Compound & Symmetry & lab value & Theory & Remark & Formation energy from the elements [eV per atom] \\
\hline
AgHgS & Cmcm, no. 63 & - & PET-OMAD-S (machine-learned potential) & - & 0.10 \\
Si2P2O & Cmc21 & - & WC & doubtful: it includes the strain energy of another functional's geometry & -0.78 \\
PtCu & Pmmn, no. 59 & - & PET-OMAD-S (machine-learned potential) & - & -0.09 \\
W2RhAl5 & P4/mmm & - & PBEsol & - & -0.11 \\
Zr3NbC4 & Pm-3m, no. 221 & - & PBEsol & - & -0.86 \\
TaWMoAs3 & P3m1, no. 156 & - & optB86b-vdW & - & -0.19 \\
SnS & P42/mmc & SnS (Pnma): formation enthalpy -100 kJ/mol (298 K) & LDA & - & -0.25 \\
Ti3AlB & Pm-3m & - & PBEsol & - & -0.40 \\
LaAu2B2 & I4/mmm, no. 139 & - & optB88-vdW & - & -0.13 \\
Hf2TiC3 & P-3m1, no. 164 & - & LDA & - & -0.96 \\
CaNi2Si2 & I4/mmm, no. 139 & - & PW91 & doubtful: it includes the strain energy of another functional's geometry & -0.65 \\
wurtzite zinc selenide & P63mc, no. 186 & ZnSe (F-43m): formation enthalpy -163 kJ/mol, or -0.845 eV/atom (298 K) & r²SCAN & - & -0.84 \\
InAuPdSn & P3m1, no. 156 & - & r²SCAN & - & -0.37 \\
Zr2TaC3 & I4/mmm, no. 139 & - & PET-OMAD-S (machine-learned potential) & - & -0.89 \\
zircon-type lutetium orthovanadate & - & - & LDA & - & -3.31 \\
hexagonal hafnium diboride & - & formation enthalpy -80 kcal/mol (298 K) & r²SCAN & - & -1.08 \\